Simulation summary

Compound; Space group; Functional; Result; observed
ZrMoCr; Imma; r2SCAN meta-GGA; "ρ 7.71 g/cm3; energy above the convex hull of competing phases 71 meV/atom; E_coh per atom 4.93 eV/atom; D(E_F) 0.55 per eV per atom"; -
YMgCu10; R3m; r2SCAN meta-GGA; "ρ 7.61 g/cm3; energy above the convex hull of competing phases 55 meV/atom; E_coh per atom 3.81 eV/atom; D(E_F) 0.37 per eV per atom"; -
BaSnS2; P21/c; r2SCAN meta-GGA; "ρ 4.48 g/cm3; energy above the convex hull of competing phases -19 meV/atom; E_coh per atom 4.31 eV/atom"; density 4.6298 g/cm³ (monoclinic, from X-ray cell)
LaHfSbO6; P312; r2SCAN meta-GGA; "ρ 6.84 g/cm3; energy above the convex hull of competing phases 38 meV/atom; E_coh per atom 6.27 eV/atom"; -
Rh3TlPbSe2; R-3m; r²SCAN+rVV10; "ρ 10.71 g/cm3; energy above the convex hull of competing phases -28 meV/atom; E_coh per atom 4.43 eV/atom; D(E_F) 0.07 per eV per atom"; -
Fe5Co; P-3m1; r2SCAN meta-GGA; "ρ 8.13 g/cm3; energy above the convex hull of competing phases 12 meV/atom; E_coh per atom 4.75 eV/atom; D(E_F) 0.64 per eV per atom"; -
MgZnGe; F-43m; r2SCAN meta-GGA; "ρ 4.85 g/cm3; energy above the convex hull of competing phases 92 meV/atom; E_coh per atom 2.44 eV/atom; D(E_F) 0.14 per eV per atom"; -
GdIr; Cmcm; r2SCAN meta-GGA; "ρ 13.25 g/cm3; energy above the convex hull of competing phases 46 meV/atom; E_coh per atom 6.32 eV/atom; D(E_F) 0.21 per eV per atom"; -
NbMoSe4; Pmmn; r²SCAN+rVV10; "ρ 6.50 g/cm3; energy above the convex hull of competing phases 16 meV/atom; E_coh per atom 4.80 eV/atom"; -
GdMgCu4; F-43m; r2SCAN meta-GGA; "ρ 7.78 g/cm3; energy above the convex hull of competing phases -24 meV/atom; E_coh per atom 3.75 eV/atom; D(E_F) 0.44 per eV per atom"; -
SrAg26F27; Fm-3m; r2SCAN meta-GGA; "ρ 6.95 g/cm3; energy above the convex hull of competing phases 44 meV/atom; E_coh per atom 3.11 eV/atom; D(E_F) 0.04 per eV per atom"; -
ordered Ba2Sn0.875Si0.125S4; P1; r²SCAN+rVV10; "ρ 4.25 g/cm3; energy above the convex hull of competing phases 4 meV/atom; E_coh per atom 4.62 eV/atom"; -
Zr3GeC2; P63/mmc; r2SCAN meta-GGA; "ρ 6.64 g/cm3; energy above the convex hull of competing phases 0 meV/atom; E_coh per atom 7.00 eV/atom; D(E_F) 0.26 per eV per atom"; -
SmCoGa4; Cmcm; r²SCAN+rVV10; "ρ 7.98 g/cm3; energy above the convex hull of competing phases 10 meV/atom; D(E_F) 0.32 per eV per atom"; -
TaBeGa; C2/m; r2SCAN meta-GGA; "ρ 10.91 g/cm3; energy above the convex hull of competing phases -46 meV/atom; E_coh per atom 5.21 eV/atom; D(E_F) 0.11 per eV per atom"; -
TlCaCl3; Cmcm; r²SCAN+rVV10; "ρ 4.22 g/cm3; energy above the convex hull of competing phases -19 meV/atom; E_coh per atom 3.89 eV/atom"; TlCaCl3 (phase not stated): density 3.77 g/cm³